Simulation summary

Task: estimate the PET-OMat-S (machine-learned potential) result for a freestanding sheet of Bi2 S1 Se1 Te1.
Answer: lowest zone-centre optic mode frequency (negative when imaginary) 37.91 1/cm

Q: What does PET-OMat-S (machine-learned potential) give for SrFe2HfO6 (space group R32) (remark: not the ground state)?
A: The lowest zone-centre optic mode frequency (negative when imaginary) is -229.1 1/cm.

Task: estimate the PBE result for WMoO6 (space group P4mm) (-0.75% biaxial strain in the (001) plane) (remark: doubtful).
Answer: lowest zone-centre optic mode frequency (negative when imaginary) -357.6 1/cm

Task: estimate the PBE+D3(BJ) result for a freestanding sheet of I2 Pb1.
Answer: lowest zone-centre optic mode frequency (negative when imaginary) 62.75 1/cm

Task: estimate the PBE result for As2 Ga3 P1 (space group P3m1) (biaxial ε_∥ = +0.5%, (0001) plane).
Answer: lowest zone-centre optic mode frequency (negative when imaginary) 56.39 1/cm

Q: What does PET-OMAD-S (machine-learned potential) give for Li2 Sn1 (space group Fm-3m)?
A: The lowest zone-centre optic mode frequency (negative when imaginary) is 253.0 1/cm.

Q: What does PET-MAD-S 1.6 (machine-learned potential) give for Pt2Ga3Sn (space group R3m)?
A: The lowest zone-centre optic mode frequency (negative when imaginary) is 41.68 1/cm.

Q: What does PBE give for In2AlSbAs2 (space group I-4m2)?
A: The lowest zone-centre optic mode frequency (negative when imaginary) is 40.91 1/cm.

Q: What does r2SCAN give for Cu1 Na1 Se1 (space group P4/nmm) (+2.4% uniaxial strain parallel to [110])?
A: The lowest zone-centre optic mode frequency (negative when imaginary) is 41.37 1/cm.

Q: What does PBE give for B2 RuAl (space group Pm-3m) (+1% biaxial strain in the (111) plane, other dimensions held)?
A: The lowest zone-centre optic mode frequency (negative when imaginary) is 293.5 1/cm.

Q: What does SevenNet-0 (machine-learned potential) give for O6 Pb1 Sr2 Zr1 (space group P4/mmm)?
A: The lowest zone-centre optic mode frequency (negative when imaginary) is -92.07 1/cm.

Task: estimate the MACE-MPA-0 (machine-learned potential) result for Cu2 O6 Sn1 Ti1 (space group R3).
Answer: lowest zone-centre optic mode frequency (negative when imaginary) 89.39 1/cm

Task: estimate the GFN1-xTB (tight binding) result for Al1 Ga2 P3 (space group I-4m2) (biaxial ε_∥ = -1.5%, (001) plane).
Answer: lowest zone-centre optic mode frequency (negative when imaginary) 86.35 1/cm

Q: What does MACE-MPA-0 (machine-learned potential) give for Cr1 In1 O3 (space group Pna21)?
A: The lowest zone-centre optic mode frequency (negative when imaginary) is 84.65 1/cm.

Task: estimate the PBE result for La1 Na1 O2 (space group R-3m).
Answer: lowest zone-centre optic mode frequency (negative when imaginary) -52.89 1/cm, mean electronic dielectric constant ε_∞ 3.651, mean long-wavelength refractive index 1.911 and extraordinary minus ordinary refractive index -0.213

Q: What does PBEsol give for K1 La1 O6 Ti2 (space group Amm2) (biaxial ε_∥ = +0.5%, (001) plane)?
A: The lowest zone-centre optic mode frequency (negative when imaginary) is -34.77 1/cm.

Q: What does PET-OMat-S (machine-learned potential) give for ZrTi2PdSi4 (space group Pm)?
A: The lowest zone-centre optic mode frequency (negative when imaginary) is 67.89 1/cm.

Q: What does PBEsol give for tetragonal WSi2 (space group I4/mmm)?
A: The lowest zone-centre optic mode frequency (negative when imaginary) is 262.2 1/cm.

Q: What does MACE-MPA-0 (machine-learned potential) give for Ca3 S4 Te3 Zr2 (space group I4mm)?
A: The lowest zone-centre optic mode frequency (negative when imaginary) is -79.30 1/cm.

Task: estimate the MACE-MPA-0 (machine-learned potential) result for SiAs2O7 (space group P63/m).
Answer: lowest zone-centre optic mode frequency (negative when imaginary) -29.82 1/cm

Task: estimate the PET-MAD-S 1.6 (machine-learned potential) result for WC-type TaAs (biaxial ε_∥ = -3%, (0001) plane).
Answer: lowest zone-centre optic mode frequency (negative when imaginary) 244.1 1/cm

Task: estimate the r2SCAN result for ordered Ge0.5Si0.5O2 (space group Cmmm).
Answer: lowest zone-centre optic mode frequency (negative when imaginary) 194.7 1/cm, mean electronic dielectric constant ε_∞ 3.608 and mean long-wavelength refractive index 1.899

Task: estimate the PET-MAD-S 1.6 (machine-learned potential) result for purple plague (AuAl2).
Answer: lowest zone-centre optic mode frequency (negative when imaginary) 212.9 1/cm

Q: What does rigid-ion Morse (force field) give for O6 Sn1 Ti2 (space group C222)?
A: The lowest zone-centre optic mode frequency (negative when imaginary) is 19.43 1/cm.

Task: estimate the PET-OMat-S+D3(BJ) (machine-learned potential) result for Cd1 Cl1 N1 Zn1 (space group P3m1).
Answer: lowest zone-centre optic mode frequency (negative when imaginary) 30.54 1/cm

Q: What does revPBE+D3(BJ) give for Mg2 Sb1 (space group Fm-3m)?
A: The lowest zone-centre optic mode frequency (negative when imaginary) is 190.0 1/cm.

Q: What does PBEsol give for Al3 C3 Sc1 (space group P63/mmc) (-1% uniaxial strain parallel to [0001])?
A: The lowest zone-centre optic mode frequency (negative when imaginary) is 64.25 1/cm.

Q: What does GFN1-xTB (tight binding) give for CaF2-type CoSi2 (+2.4% uniaxial strain parallel to [111])?
A: The lowest zone-centre optic mode frequency (negative when imaginary) is 295.6 1/cm.

Task: estimate the PET-OMat-S (machine-learned potential) result for Au2In3Sb (space group R3m).
Answer: lowest zone-centre optic mode frequency (negative when imaginary) 22.10 1/cm

Task: estimate the PBEsol result for K2LiFeH6 (space group P4/mmm).
Answer: lowest zone-centre optic mode frequency (negative when imaginary) 107.7 1/cm

Q: What does PBE+D3 give for Ag1 K1 Na2 O2 (space group I4mm)?
A: The lowest zone-centre optic mode frequency (negative when imaginary) is 92.21 1/cm.

Q: What does PET-OMat-S (machine-learned potential) give for Ag3 Ru1 (space group Cmmm)?
A: The lowest zone-centre optic mode frequency (negative when imaginary) is -58.96 1/cm.